First-principles data

With harmonic transition-state theory on rev-vdW-DF2, we obtain for MoO<sub>2</sub>Br<sub>2</sub>(ads) → MoO<sub>2</sub>Br(ads) + Br(ads) on MoSi<sub>2</sub>(112) (tetragonal, Si termination, O precoverage 12.1 nm⁻²) (in-plane cell area 1.24 nm²) (remark: this method missed its lab check on clean surfaces' barriers; the surface itself rearranges; the layer rearranges into a higher form than its reference, and a lower one may exist; it may split as it lands; the layer has a lower arrangement that the search missed; may include a further rebuilding of the surface) a log10(k<sub>1</sub>/s⁻¹), forward step, T = 200 °C of -10.4, a log10(k<sub>1</sub>/s⁻¹), forward step, T = 300 °C of -6.8 and a log10(k<sub>1</sub>/s⁻¹), forward step, T = 400 °C of -4.3.